{"compound": "ZrAgYF8", "space_group": "C2/c, #15", "system": "(100) facet", "method": "r2SCAN", "surface energy σ [J m⁻²]": 0.52}
{"compound": "Li2Ga2TiGeO8", "space_group": "P2221", "system": "(001) surface", "method": "r2SCAN", "remark": "may be polar", "surface energy σ [J m⁻²]": 1.36}
{"compound": "Na3Si2B6", "space_group": "P-3m1, #164", "method": "r2SCAN", "weighted surface energy of the Wulff shape [J m⁻²]": 0.64, "percentage area of the main crystallographic form in the equilibrium habit [%]": 70, "flatness of the Wulff construction": 4.24, "elongation of the equilibrium crystal habit": 1, "degree of sphericity of the equilibrium crystal habit": 0.64, "5 nm particle formation energy [eV atom⁻¹]": -0.010}
{"compound": "Ni5GeSb", "space_group": "Cmcm, #63", "method": "r2SCAN", "remark": "the magnetic order is undecided", "magnetic moment [μB per atom]": 0.10}